Calculated properties

formula & symmetry & lab value & method & result \\
\hline
cubic HfSrTlSbO$_{6}$ & F$\bar{4}$3m & - & r2SCAN & density ρ 8.48 g cm⁻³; energy above the convex hull of competing phases 53 meV atom⁻¹; E$_{coh}$ 5.46 eV atom⁻¹ \\
tetragonal ReV$_{2}$LaO$_{10}$ & I4/m & - & r²SCAN+rVV10 & density ρ 3.65 g cm⁻³; energy above the convex hull of competing phases 26 meV atom⁻¹; E$_{coh}$ 6.17 eV atom⁻¹ \\
hexagonal Co$_{17}$Y$_{2}$ & P6$_{3}$/mmc & density 8.003 g/cm³ (Th2Ni17 type, X-ray density) & r2SCAN & density ρ 8.22 g cm⁻³; energy above the convex hull of competing phases 2 meV atom⁻¹; E$_{coh}$ 4.73 eV atom⁻¹; DOS(E$_{F}$) 0.90 per eV per atom \\
trigonal Be$_{2}$ZrScSi$_{2}$ & P$\bar{3}$m1 & - & r2SCAN & density ρ 3.95 g cm⁻³; energy above the convex hull of competing phases 6 meV atom⁻¹; E$_{coh}$ 5.14 eV atom⁻¹; DOS(E$_{F}$) 0.30 per eV per atom \\
Ni15Ir8B6 & Fm-3m & - & r2SCAN & density ρ 13.07 g cm⁻³; energy above the convex hull of competing phases 67 meV atom⁻¹; E$_{coh}$ 5.77 eV atom⁻¹; DOS(E$_{F}$) 0.72 per eV per atom \\
hexagonal Hf$_{2}$LaN$_{3}$ & P6$_{3}$/mmc & - & r2SCAN & density ρ 10.94 g cm⁻³; energy above the convex hull of competing phases 92 meV atom⁻¹; E$_{coh}$ 6.92 eV atom⁻¹; DOS(E$_{F}$) 0.19 per eV per atom \\
NaSr8Cu3(AsO4)7(SO4) & P1 & - & r²SCAN+U & density ρ 4.10 g cm⁻³; energy above the convex hull of competing phases 20 meV atom⁻¹ \\
tetragonal MoB & - & density 8.8 g/cm³ (α) & r2SCAN & density ρ 8.61 g cm⁻³; energy above the convex hull of competing phases -107 meV atom⁻¹; E$_{coh}$ 6.42 eV atom⁻¹; DOS(E$_{F}$) 0.31 per eV per atom \\
tetragonal MnZrGe & I4/mmm & - & r2SCAN & density ρ 6.99 g cm⁻³; energy above the convex hull of competing phases 45 meV atom⁻¹; E$_{coh}$ 4.93 eV atom⁻¹; DOS(E$_{F}$) 0.72 per eV per atom \\
orthorhombic DyKSiO$_{4}$ & Pnma & - & r2SCAN & density ρ 4.84 g cm⁻³; energy above the convex hull of competing phases 42 meV atom⁻¹ \\
monoclinic Gd$_{4}$La$_{2}$O$_{9}$ & C2/m & - & r2SCAN & density ρ 7.61 g cm⁻³; energy above the convex hull of competing phases 20 meV atom⁻¹; E$_{coh}$ 6.99 eV atom⁻¹ \\
Mg3W4Se4S4Cl6 & P1 & - & r²SCAN+rVV10 & density ρ 5.36 g cm⁻³; energy above the convex hull of competing phases 17 meV atom⁻¹; E$_{coh}$ 4.69 eV atom⁻¹ \\